DFT results

r2SCAN+rVV10//rev-vdW-DF2 gives SiBr3I adsorbed on the Si-terminated (10-11) surface of hexagonal MoSi2 (remark: the same calculation in rev-vdW-DF2 missed its lab check on binding energies) a Gibbs free energy change on adsorption (harmonic) at 200 °C and 10 Pa of 0.73 eV, a Gibbs free energy change on adsorption (harmonic) at 300 °C and 10 Pa of 0.99 eV and a Gibbs free energy change on adsorption (harmonic) at 400 °C and 10 Pa of 1.26 eV.
r2SCAN+rVV10//rev-vdW-DF2 gives Si/Ti-terminated Ti5Si3(0001) with adsorbed CH3 (remark: the same calculation in rev-vdW-DF2 missed its lab check on binding energies; run without spin, with rev-vdW-DF2's change with spin added; the program warned about an electronic state) a Gibbs free energy change on adsorption (harmonic) at 200 °C and 10 Pa of -1.86 eV, a Gibbs free energy change on adsorption (harmonic) at 300 °C and 10 Pa of -1.61 eV and a Gibbs free energy change on adsorption (harmonic) at 400 °C and 10 Pa of -1.35 eV.
rev-vdW-DF2 predicts that cyclo[CH(SiH3)CHCHCHCH] adsorbed on Si/Ti-terminated C54-TiSi2(131) (axes a < b < c) (remark: this method missed its lab check on binding energies) has a Gibbs free energy change on adsorption (harmonic) at 200 °C and 10 Pa of -0.93 eV, a Gibbs free energy change on adsorption (harmonic) at 300 °C and 10 Pa of -0.62 eV and a Gibbs free energy change on adsorption (harmonic) at 400 °C and 10 Pa of -0.31 eV.
RPBE//rev-vdW-DF2 gives BH2OH adsorbed on W(110) (remark: the same calculation in rev-vdW-DF2 missed its lab check on binding energies) a Gibbs free energy change on adsorption (harmonic) at 200 °C and 10 Pa of -0.36 eV, a Gibbs free energy change on adsorption (harmonic) at 300 °C and 10 Pa of -0.09 eV and a Gibbs free energy change on adsorption (harmonic) at 400 °C and 10 Pa of 0.18 eV.
optB88-vdW//rev-vdW-DF2 gives Al/Co-terminated CoAl(110) with adsorbed AlH2(CH3) (remark: the same calculation in rev-vdW-DF2 missed its lab check on binding energies) a Gibbs free energy change on adsorption (harmonic) at 200 °C and 10 Pa of -2.30 eV, a Gibbs free energy change on adsorption (harmonic) at 300 °C and 10 Pa of -2.06 eV and a Gibbs free energy change on adsorption (harmonic) at 400 °C and 10 Pa of -1.82 eV.
r2SCAN+rVV10//rev-vdW-DF2 predicts that HCOOH adsorbed on the Ru (10-11) facet (remark: the same calculation in rev-vdW-DF2 missed its lab check on binding energies) has a Gibbs free energy change on adsorption (harmonic) at 200 °C and 10 Pa of -0.02 eV, a Gibbs free energy change on adsorption (harmonic) at 300 °C and 10 Pa of 0.25 eV and a Gibbs free energy change on adsorption (harmonic) at 400 °C and 10 Pa of 0.53 eV.
r2SCAN+rVV10//rev-vdW-DF2 gives HI adsorbed on the Mo (321) facet (remark: the same calculation in rev-vdW-DF2 missed its lab check on binding energies) a Gibbs free energy change on adsorption (harmonic) at 200 °C and 10 Pa of 0.02 eV, a Gibbs free energy change on adsorption (harmonic) at 300 °C and 10 Pa of 0.24 eV and a Gibbs free energy change on adsorption (harmonic) at 400 °C and 10 Pa of 0.46 eV.
r2SCAN+rVV10//rev-vdW-DF2 predicts that Ni/Si-terminated NiSi(111) with adsorbed SiH2I2 (remark: the same calculation in rev-vdW-DF2 missed its lab check on binding energies; some starts fell apart, so it may be short-lived) has a Gibbs free energy change on adsorption (harmonic) at 200 °C and 10 Pa of 0.55 eV, a Gibbs free energy change on adsorption (harmonic) at 300 °C and 10 Pa of 0.80 eV and a Gibbs free energy change on adsorption (harmonic) at 400 °C and 10 Pa of 1.05 eV.
r2SCAN+rVV10//rev-vdW-DF2 predicts that the Al-terminated γ-TiAl(110) surface with adsorbed Al(CH3CH(CH2)CH3)2I (remark: the same calculation in rev-vdW-DF2 missed its lab check on binding energies; some starts fell apart, so it may be short-lived; the slab's lower magnetic state isn't used) has a Gibbs free energy change on adsorption (harmonic) at 200 °C and 10 Pa of -0.18 eV, a Gibbs free energy change on adsorption (harmonic) at 300 °C and 10 Pa of 0.12 eV and a Gibbs free energy change on adsorption (harmonic) at 400 °C and 10 Pa of 0.42 eV.
rev-vdW-DF2 predicts that molecularly adsorbed cyclohexa-1,3-diene on rhodium (111) (chd: 1,3-cyclohexadiene) (remark: this method missed its lab check on binding energies) has a Gibbs free energy change on adsorption (harmonic) at 200 °C and 10 Pa of -1.04 eV, a Gibbs free energy change on adsorption (harmonic) at 300 °C and 10 Pa of -0.76 eV and a Gibbs free energy change on adsorption (harmonic) at 400 °C and 10 Pa of -0.47 eV.
RPBE//rev-vdW-DF2 gives SiO/Mo3Si(110) (Si-terminated) (remark: the same calculation in rev-vdW-DF2 missed its lab check on binding energies) a Gibbs free energy change on adsorption (harmonic) at 200 °C and 10 Pa of -0.94 eV, a Gibbs free energy change on adsorption (harmonic) at 300 °C and 10 Pa of -0.70 eV and a Gibbs free energy change on adsorption (harmonic) at 400 °C and 10 Pa of -0.46 eV.
RPBE//rev-vdW-DF2 predicts that NbBr3 adsorbed on Si-terminated NbSi2(10-12) (remark: the same calculation in rev-vdW-DF2 missed its lab check on binding energies; the surface itself rearranges) has a Gibbs free energy change on adsorption (harmonic) at 200 °C and 10 Pa of -1.58 eV, a Gibbs free energy change on adsorption (harmonic) at 300 °C and 10 Pa of -1.27 eV and a Gibbs free energy change on adsorption (harmonic) at 400 °C and 10 Pa of -0.97 eV.